{"compound": "trigonal ordered Cd0.25Zn0.75Te", "space_group": "P3m1", "method": "PBE", "lattice constant a [Å]": 4.421, "c lattice constant [Å]": 14.61, "mass per unit volume [g cm⁻³]": 5.498, "mean nearest-neighbour distance [Å]": 2.693, "shortest Cd–neighbor distance in the first coordination shell [Å]": 2.796, "maximum distance from Cd to its first-shell neighbors [Å]": 2.838}
{"compound": "tetragonal AgScCs2Cl6", "space_group": "P4/mmm", "method": "PBEsol", "lattice constant a [Å]": 7.441, "c lattice constant [Å]": 5.045, "mass per unit volume [g cm⁻³]": 3.753, "mean nearest-neighbour distance [Å]": 2.709}
{"compound": "FeNiSSe", "space_group": "Pmm2", "method": "rev-vdW-DF2", "lattice constant a [Å]": 3.674, "b-axis lattice constant [Å]": 3.688, "c lattice constant [Å]": 5.089, "mass per unit volume [g cm⁻³]": 5.432, "mean nearest-neighbour distance [Å]": 2.242, "shortest Fe–neighbor distance in the first coordination shell [Å]": 2.206}
{"compound": "In5PSb4", "space_group": "R3m", "system": "-2.25% uniaxial strain along [0001]", "method": "PBE", "lattice constant a [Å]": 4.625, "c lattice constant [Å]": 55.09, "mass per unit volume [g cm⁻³]": 5.332, "mean nearest-neighbour distance [Å]": 2.770, "shortest P–neighbor distance in the first coordination shell [Å]": 2.568, "maximum distance from P to its first-shell neighbors [Å]": 2.744}
{"compound": "tetragonal BiBa2", "space_group": "I4/mmm", "system": "under biaxial strain of +1% in the (001) plane", "method": "PBE", "lattice constant a [Å]": 5.426, "c lattice constant [Å]": 19.23, "mass per unit volume [g cm⁻³]": 5.675, "mean nearest-neighbour distance [Å]": 3.637, "shortest Ba–neighbor distance in the first coordination shell [Å]": 3.585, "maximum distance from Ba to its first-shell neighbors [Å]": 4.697}
{"compound": "rhombohedral Nb5C2N3", "space_group": "R-3m", "system": "under biaxial strain of +2.4% in the (0001) plane", "method": "PBEsol", "lattice constant a [Å]": 3.187, "c lattice constant [Å]": 37.49, "mass per unit volume [g cm⁻³]": 8.015, "mean nearest-neighbour distance [Å]": 2.208, "shortest C–neighbor distance in the first coordination shell [Å]": 2.199, "maximum distance from C to its first-shell neighbors [Å]": 2.200}
{"compound": "orthorhombic BiNi2Li2O6", "space_group": "C222_1", "method": "PBE+U", "lattice constant a [Å]": 5.365, "b-axis lattice constant [Å]": 9.166, "c lattice constant [Å]": 10.15}
{"compound": "orthorhombic ordered Li4Si0.5Ge0.5O4", "space_group": "Amm2", "method": "PBE", "lattice constant a [Å]": 6.023, "b-axis lattice constant [Å]": 7.736, "c lattice constant [Å]": 7.372, "mass per unit volume [g cm⁻³]": 2.748, "mean nearest-neighbour distance [Å]": 1.823}
{"compound": "tetragonal ordered CsBr0.5I0.5", "space_group": "P4/mmm", "method": "PBEsol", "lattice constant a [Å]": 5.268, "c lattice constant [Å]": 7.452, "mass per unit volume [g cm⁻³]": 3.795, "mean nearest-neighbour distance [Å]": 3.725}
{"compound": "tetragonal ScGaLa2O6", "space_group": "P4/mmm", "system": "pressure: 10 GPa", "method": "LDA", "lattice constant a [Å]": 3.876, "c lattice constant [Å]": 7.641, "mass per unit volume [g cm⁻³]": 7.067, "mean nearest-neighbour distance [Å]": 2.060}
{"compound": "monoclinic Zn4Cd2S3Te3", "space_group": "Cm", "system": "under biaxial strain of +3% in the (001) plane", "method": "r2SCAN", "lattice constant a [Å]": 14.26, "b-axis lattice constant [Å]": 4.306, "c lattice constant [Å]": 11.45, "mass per unit volume [g cm⁻³]": 5.057, "mean nearest-neighbour distance [Å]": 2.478, "shortest Te–neighbor distance in the first coordination shell [Å]": 2.614}
{"compound": "orthorhombic NiHfSi2", "space_group": "Pmn2_1", "system": "under biaxial strain of +2.25% in the (001) plane", "method": "PBEsol", "lattice constant a [Å]": 3.917, "b-axis lattice constant [Å]": 5.742, "c lattice constant [Å]": 5.041, "mass per unit volume [g cm⁻³]": 8.594, "mean nearest-neighbour distance [Å]": 2.468, "shortest Ni–neighbor distance in the first coordination shell [Å]": 2.400}
{"compound": "trigonal AuSbPF", "space_group": "P3m1", "method": "PBE+D3(BJ)", "lattice constant a [Å]": 4.121, "c lattice constant [Å]": 5.987, "mass per unit volume [g cm⁻³]": 6.951, "mean nearest-neighbour distance [Å]": 2.392}
{"compound": "rhombohedral ordered Sn0.3Ge0.6Si0.1", "space_group": "R3m", "system": "under biaxial strain of +1% in the (0001) plane", "method": "PBEsol", "lattice constant a [Å]": 4.230, "c lattice constant [Å]": 51.03, "mass per unit volume [g cm⁻³]": 5.166, "mean nearest-neighbour distance [Å]": 2.526, "shortest Si–neighbor distance in the first coordination shell [Å]": 2.405, "maximum distance from Si to its first-shell neighbors [Å]": 2.592}
{"compound": "monoclinic MoTiTe4", "space_group": "C2/m", "system": "uniaxial strain ∥ [010]: +2%", "method": "rev-vdW-DF2", "lattice constant a [Å]": 27.92, "b-axis lattice constant [Å]": 3.666, "c lattice constant [Å]": 6.301, "mass per unit volume [g cm⁻³]": 6.909, "mean nearest-neighbour distance [Å]": 2.753, "shortest Ti–neighbor distance in the first coordination shell [Å]": 2.763}
{"compound": "cubic BaTiO3", "space_group": "Pm-3m", "method": "PBEsol", "lattice constant a [Å]": 3.972, "mass per unit volume [g cm⁻³]": 6.181, "mean nearest-neighbour distance [Å]": 2.150, "shortest Ti–neighbor distance in the first coordination shell [Å]": 1.986, "maximum distance from Ti to its first-shell neighbors [Å]": 1.986, "experiment": "a = 4.012 Å (perovskite), density 6.02 g/cm³ (cubic)"}